The Cu_{Ga} defect in cubic GaP (charge -1, spin 1/2, about C1 symmetry, nucleus: Cu with 4 P at 2.29 to 2.30 Å, part of the defect and with the most spin) was studied in DD-PBE0 on HSE06 geometries (remark: transition-metal guests' couplings missed their lab check; much of the isotropic part may be the PAW potential's error; the orbital term is left out, and may be large), where its isotropic hyperfine coupling constant a_iso for ⁶³Cu equals -82.4 MHz. The (S_{O} + Cuᵢ) complex in baddeleyite-type HfO₂ (charge +2, spin 1/2, on the O site with 3 Hf at a mean 2.08 Å, about C1 symmetry, nucleus: Cu with 3 O at 1.91 to 1.95 Å, 1 S at 2.25 Å and 2 Hf at 2.60 to 2.61 Å, part of the defect and with the most spin) was studied in HSE06 hybrid DFT (remark: transition-metal guests' couplings missed their lab check; much of the isotropic part may be the PAW potential's error; the orbital term is left out, and may be large), where its isotropic hyperfine coupling constant a_iso for ⁶³Cu equals -372 MHz. Within r²SCAN on HSE06 geometries, Cu on Mg's site in MgO in Fm-3m (charge 0, spin 1/2, about D4h symmetry, nucleus: Cu with 6 O at 2.03 to 2.16 Å, part of the defect and with the most spin) (remark: transition-metal guests' couplings missed their lab check; much of the isotropic part may be the PAW potential's error; the orbital term is left out, and may be large) is found to have an isotropic hyperfine coupling constant a_iso for ⁶³Cu of -209 MHz.